{"compound": "ZrSiO4", "space_group": "F-43m", "method": "PBE", "remark": "doubtful", "hole mass (harmonic mean over directions) [m_e]": 2.118}
{"compound": "orthorhombic ordered In₀.₅Al₀.₅P₀.₅Sb₀.₅", "space_group": "No. 25", "method": "PBEsol", "density of states within about 0.2 eV of the Fermi level [states/eV per atom]": 0.366, "mean Fermi velocity [10⁵ m/s]": 9.432}